DFT results

[transition-state theory on optB88-vdW//r2SCAN+rVV10] TiN (100), bare, tricarbonyl(cycloheptatriene)molybdenum adsorbed on a full inhibitor layer of acetic acid (bound by AcOH → C2H3O2* + ½ H2; 5.6 per nm²), less one molecule per cell,, 1.78 nm² supercell (remark: not checked against measurements; with estimated vibrations): Arrhenius parameter E_a of molecular desorption at 250 °C = 1.27 eV, log10 k_des (k_des in s⁻¹) for desorption of the intact molecule at 150 °C = 5.0, log10 k_des (k_des in s⁻¹) for desorption of the intact molecule at 250 °C = 7.9, log10 k_des (k_des in s⁻¹) for desorption of the intact molecule at 350 °C = 9.9
[transition-state theory on r2SCAN+rVV10] amorphous HfO2 with 6.7 OH per 100 Å² of surface, tetrakis(dimethylamido)hafnium adsorbed on a full inhibitor layer of methoxytrimethylsilane (bound by SiMe3(OMe) + H* → SiC3H9* + CH4O; 2.5 per nm²), 1.19 nm² supercell (remark: not checked against measurements; one patch of a glass that a learned potential made; with estimated vibrations): Arrhenius parameter E_a of molecular desorption at 250 °C = 0.78 eV, log10 of the prefactor of molecular desorption in s⁻¹ at 250 °C = 19.1, log10 k_des (k_des in s⁻¹) for desorption of the intact molecule at 150 °C = 9.8, log10 k_des (k_des in s⁻¹) for desorption of the intact molecule at 250 °C = 11.6, log10 k_des (k_des in s⁻¹) for desorption of the intact molecule at 350 °C = 12.8
[transition-state theory on optB88-vdW//r2SCAN+rVV10] clean (110) facet of Mo, diethylzinc adsorbed on a full inhibitor layer of aniline (bound by aniline → C6H6N* + ½ H2; 2.6 per nm²), 1.54 nm² supercell (remark: not checked against measurements; its electronic state is in doubt; with estimated vibrations): Arrhenius parameter E_a of molecular desorption at 250 °C = 0.58 eV, log10 k_des (k_des in s⁻¹) for desorption of the intact molecule at 150 °C = 10.0, log10 k_des (k_des in s⁻¹) for desorption of the intact molecule at 250 °C = 11.4, log10 k_des (k_des in s⁻¹) for desorption of the intact molecule at 350 °C = 12.2
[transition-state theory on r2SCAN+rVV10] amorphous SiO2 with 4.1 OH per 100 Å² of surface, butylsilane adsorbed, 1.45 nm² supercell (remark: not checked against measurements; one patch of a glass that a learned potential made; the slab has a lower form): Arrhenius parameter E_a of molecular desorption at 250 °C = 0.60 eV, log10 of the prefactor of molecular desorption in s⁻¹ at 250 °C = 17.3, log10 k_des (k_des in s⁻¹) for desorption of the intact molecule at 150 °C = 10.2, log10 k_des (k_des in s⁻¹) for desorption of the intact molecule at 250 °C = 11.6, log10 k_des (k_des in s⁻¹) for desorption of the intact molecule at 350 °C = 12.5, log10 k_des (k_des in s⁻¹) for desorption of the intact molecule at 450 °C = 13.1
[transition-state theory on HSE06-D3(BJ)//r2SCAN+rVV10] a-Si3N4 slab terminated by NH2 (4.3 nm⁻²) and NH (4.3 nm⁻²), tetrakis(tert-butoxo)hafnium adsorbed on a full inhibitor layer of butanal (bound by butanal → C4H8O*; 0.9 per nm²), 1.16 nm² supercell (remark: not checked against measurements; crowded by its periodic images; one patch of a glass that a learned potential made; the slab has a lower form; with estimated vibrations): Arrhenius parameter E_a of molecular desorption at 250 °C = 1.41 eV, log10 k_des (k_des in s⁻¹) for desorption of the intact molecule at 150 °C = 4.0, log10 k_des (k_des in s⁻¹) for desorption of the intact molecule at 250 °C = 7.2, log10 k_des (k_des in s⁻¹) for desorption of the intact molecule at 350 °C = 9.4
[transition-state theory on HSE06-D3(BJ)//r2SCAN+rVV10] amorphous Al2O3 with 7.2 OH per nm², H2O adsorbed on a full inhibitor layer of butylphosphonic acid (bound by BuPO3H2 + OH* → PC4H10O3* + H2O; 5.4 per nm²), 1.11 nm² cell (remark: r2SCAN+rVV10 missed its lab check on layers' densities and losses; one patch of a glass that a learned potential made; the reference surface relaxed to a lower form; the slab has a lower form): Arrhenius parameter E_a of molecular desorption at 250 °C = 0.29 eV, log10 k_des (k_des in s⁻¹) for desorption of the intact molecule at 150 °C = 12.3, log10 k_des (k_des in s⁻¹) for desorption of the intact molecule at 250 °C = 13.0
[transition-state theory on r2SCAN+rVV10] clean (0001) facet of Ru, (cyclopentadienyl)tris(dimethylamido)hafnium adsorbed on a full inhibitor layer of thiophene (bound by thiophene → C4H4S*; 2.5 per nm²), less one molecule per cell,, 1.57 nm² supercell (remark: not checked against measurements; with estimated vibrations): Arrhenius parameter E_a of molecular desorption at 250 °C = 1.37 eV, log10 of the prefactor of molecular desorption in s⁻¹ at 250 °C = 23.9, log10 k_des (k_des in s⁻¹) for desorption of the intact molecule at 150 °C = 7.5, log10 k_des (k_des in s⁻¹) for desorption of the intact molecule at 250 °C = 10.7, log10 k_des (k_des in s⁻¹) for desorption of the intact molecule at 350 °C = 12.8
[transition-state theory on optB88-vdW//r2SCAN+rVV10] clean (111) facet of Cu, HfCl4 adsorbed on a full inhibitor layer of 2,2,6,6-tetramethyl-3,5-heptanedione (enol) (bound by Hthd → C11H19O2* + ½ H2; 1.3 per nm²), less one molecule per cell,, 1.48 nm² supercell (remark: not checked against measurements; with estimated vibrations): Arrhenius parameter E_a of molecular desorption at 250 °C = 1.12 eV, log10 k_des (k_des in s⁻¹) for desorption of the intact molecule at 150 °C = 3.5, log10 k_des (k_des in s⁻¹) for desorption of the intact molecule at 250 °C = 6.1, log10 k_des (k_des in s⁻¹) for desorption of the intact molecule at 350 °C = 7.8
[transition-state theory on rev-vdW-DF2//r2SCAN+rVV10] clean (110) facet of W, tetrakis(dimethylamido)hafnium adsorbed on a full inhibitor layer of N,N-dimethylaniline (bound by PhNMe2 → C8H10N* + ½ H2; 2.0 per nm²), 1.48 nm² supercell (remark: not checked against measurements; with estimated vibrations): Arrhenius parameter E_a of molecular desorption at 250 °C = 0.65 eV, log10 k_des (k_des in s⁻¹) for desorption of the intact molecule at 150 °C = 11.3, log10 k_des (k_des in s⁻¹) for desorption of the intact molecule at 250 °C = 12.8
[transition-state theory on ωB97M-V//r2SCAN+rVV10] amorphous Ta2O5 with 4.7 OH per 100 Å² of surface, HfCl4 adsorbed on a full inhibitor layer of butylphosphonic acid (bound by BuPO3H2 + OH* → PC4H10O3* + H2O; 4.7 per nm²), less one molecule per cell,, 1.27 nm² supercell (remark: not checked against measurements; one patch of a glass that a learned potential made; the reference layer relaxed to a lower form; the slab has a lower form; with estimated vibrations): Arrhenius parameter E_a of molecular desorption at 250 °C = 1.90 eV, log10 k_des (k_des in s⁻¹) for desorption of the intact molecule at 150 °C = -5.2, log10 k_des (k_des in s⁻¹) for desorption of the intact molecule at 250 °C = -0.8, log10 k_des (k_des in s⁻¹) for desorption of the intact molecule at 350 °C = 2.1
[transition-state theory on HSE06-D3(BJ)//r2SCAN+rVV10] amorphous TiO2 with 4.1 OH per 100 Å² of surface, MoCl5 adsorbed on a full inhibitor layer of butylphosphonic acid (bound by BuPO3H2 + OH* → PC4H10O3* + H2O; 3.4 per nm²), less one molecule per cell,, 1.46 nm² supercell (remark: not checked against measurements; one patch of a glass that a learned potential made; the reference layer relaxed to a lower form; with estimated vibrations): Arrhenius parameter E_a of molecular desorption at 400 °C = 1.22 eV, log10 k_des (k_des in s⁻¹) for desorption of the intact molecule at 250 °C = 6.8, log10 k_des (k_des in s⁻¹) for desorption of the intact molecule at 400 °C = 9.4, log10 k_des (k_des in s⁻¹) for desorption of the intact molecule at 550 °C = 11.1
[transition-state theory on HSE06-D3(BJ)//r2SCAN+rVV10] amorphous WO3 with 4.1 OH/nm² (model of the native oxide on W), tetrakis(dimethylamido)hafnium adsorbed on a full inhibitor layer of (dimethylamino)trimethylsilane (bound by SiMe3(NMe2) + H* → SiC3H9* + C2H7N; 2.7 per nm²), less one molecule per cell,, 1.46 nm² supercell (remark: not checked against measurements; one patch of a glass that a learned potential made; with estimated vibrations): Arrhenius parameter E_a of molecular desorption at 250 °C = 0.76 eV, log10 k_des (k_des in s⁻¹) for desorption of the intact molecule at 150 °C = 10.0, log10 k_des (k_des in s⁻¹) for desorption of the intact molecule at 250 °C = 11.8, log10 k_des (k_des in s⁻¹) for desorption of the intact molecule at 350 °C = 12.9